SiLaBOxNy glass (Si:La:B = 55:40:5, O:N = 58:42)
functional: r2SCAN+rVV10
remark: a learned potential made the glass
density: 4.578 g/cm³
Young's modulus: 105 GPa
mean coordination of the cations: 5.25
mean bond length: 2.168 Å
formation energy: -2.48 eV/atom

amorphous In50Ge30Si20 oxide
functional: r2SCAN+rVV10
remark: a learned potential made the glass
density: 5.226 g/cm³
Young's modulus: 88.6 GPa
mean coordination of the cations: 4.95
mean bond length: 1.975 Å
formation energy: -2.01 eV/atom

amorphous Hf40Te60 oxide
functional: r2SCAN with HSE06's shift
remark: a learned potential made the glass
theoretical Tauc gap: 3.74 eV
refractive index at 633 nm: 2.092

AlHfLaOxNy glass (Al:Hf:La = 38:36:26, O:N = 50:50)
functional: r²SCAN
remark: a learned potential made the glass
static dielectric constant: 17.7

Si0.39Zr0.31Ta0.3O2.15 glass
functional: r²SCAN
remark: a learned potential made the glass
static dielectric constant: 11.3

SiYOxNy glass (Si:Y = 70:30, O:N = 69:31)
functional: r²SCAN
remark: a learned potential made the glass
static dielectric constant: 9.83

amorphous Al37Hf26Zr21Si16 oxide
functional: r²SCAN
remark: a learned potential made the glass
static dielectric constant: 12.6

amorphous Al38Hf30La19Mg13 oxide
functional: r2SCAN+rVV10
remark: a learned potential made the glass
density: 5.948 g/cm³
Young's modulus: 117 GPa
mean coordination of the cations: 5.44
mean bond length: 2.093 Å
formation energy: -3.47 eV/atom

Ge0.25Sb0.2Te0.55 glass
functional: r2SCAN with HSE06's shift
remark: a learned potential made the glass
refractive index at 1550 nm: 4.907

Si0.37Te0.4Se0.23 glass
functional: r²SCAN
remark: a learned potential made the glass
static dielectric constant: 8.66

amorphous In38Sn38Mg24 oxide
functional: r²SCAN
remark: a learned potential made the glass
static dielectric constant: 14.4

Ge0.23Sb0.23Se0.54 glass
functional: r²SCAN
remark: a learned potential made the glass
static dielectric constant: 20.3

Sn0.77Ga0.12Si0.11O1.94 glass
functional: r²SCAN
remark: a learned potential made the glass
static dielectric constant: 13.3

Hf0.55Al0.4Nb0.05O1.825 glass
functional: r2SCAN+rVV10
remark: a learned potential made the glass
density: 7.034 g/cm³
Young's modulus: 138 GPa
mean coordination of the cations: 5.63
mean bond length: 2.004 Å
formation energy: -3.48 eV/atom

SiAlLaOxNy glass (Si:Al:La = 70:24:6, O:N = 64:36)
functional: HSE
remark: a learned potential made the glass
theoretical gap with tail states: 4.55 eV

HfAlOxNy glass (Hf:Al = 71:29, O:N = 90:10)
functional: r²SCAN
remark: a learned potential made the glass
static dielectric constant: 17.4

Ge0.08As0.5Se0.42 glass
functional: r2SCAN+rVV10
remark: a learned potential made the glass
density: 4.451 g/cm³
Young's modulus: 17.3 GPa
mean coordination: 2.66
mean bond length: 2.443 Å
formation energy: -0.0210 eV/atom

Hf0.45Nb0.24Si0.23Al0.08O2.08 glass
functional: r²SCAN
remark: a learned potential made the glass
static dielectric constant: 14.4

Si0.6B0.26Sr0.14O1.73 glass
functional: r²SCAN
remark: a learned potential made the glass
static dielectric constant: 4.99

Si0.62Y0.22Sc0.16O1.81 glass
functional: a learned potential
density: 3.119 g/cm³
number density: 72.18 atoms/nm³
mean coordination of the cations: 4.807

Ta0.5Hf0.28Al0.22O2.14 glass
functional: r2SCAN+rVV10
remark: a learned potential made the glass
density: 7.487 g/cm³
Young's modulus: 125 GPa
mean coordination of the cations: 5.68
mean bond length: 1.990 Å
formation energy: -3.25 eV/atom

Hf0.39Zr0.39Ti0.22O2 glass
functional: r2SCAN+rVV10
remark: a learned potential made the glass
density: 6.832 g/cm³
Young's modulus: 151 GPa
mean coordination of the cations: 6.38
mean bond length: 2.089 Å
formation energy: -3.61 eV/atom

As0.06Sb0.13Se0.61S0.2 glass
functional: r²SCAN
remark: a learned potential made the glass
static dielectric constant: 12.0

Si–C–N glass (46 at.% Si, 15 at.% C and 39 at.% N, ρ = 2.568 g/cm³)
functional: r2SCAN with HSE06's shift
remark: a learned potential made the glass; this method failed a lab check: refractive index
refractive index at 633 nm: 2.248

Hf0.67Al0.21Ta0.12O1.955 glass
functional: r²SCAN
remark: a learned potential made the glass
static dielectric constant: 18.2

Ge0.78Ta0.22O2.11 glass
functional: r2SCAN with HSE06's shift
remark: a learned potential made the glass
theoretical Tauc gap: 5.21 eV
refractive index at 633 nm: 1.698

Zr0.58Hf0.27La0.15O1.925 glass
functional: r²SCAN
remark: a learned potential made the glass
static dielectric constant: 22.2

Zn0.39Hf0.27In0.22Zr0.12O1.5 glass
functional: r2SCAN+rVV10
remark: a learned potential made the glass
density: 7.167 g/cm³
Young's modulus: 116 GPa
mean coordination of the cations: 5.36
mean bond length: 2.087 Å
formation energy: -2.59 eV/atom

Ge0.22As0.27Te0.09Se0.42 glass
functional: r2SCAN with HSE06's shift
remark: a learned potential made the glass
refractive index at 1550 nm: 3.101

amorphous Hf62La22Zr16 oxide
functional: r2SCAN with HSE06's shift
remark: a learned potential made the glass
theoretical Tauc gap: 5.40 eV
refractive index at 633 nm: 2.083

amorphous Al46Hf32Si22 oxide
functional: r2SCAN+rVV10
remark: a learned potential made the glass
density: 5.197 g/cm³
Young's modulus: 118 GPa
mean coordination of the cations: 4.97
mean bond length: 1.897 Å
formation energy: -3.30 eV/atom

Al0.9Hf0.1O1.55 glass
functional: r2SCAN+rVV10
remark: a learned potential made the glass
density: 4.024 g/cm³
Young's modulus: 163 GPa
mean coordination of the cations: 4.81
mean bond length: 1.852 Å
formation energy: -3.29 eV/atom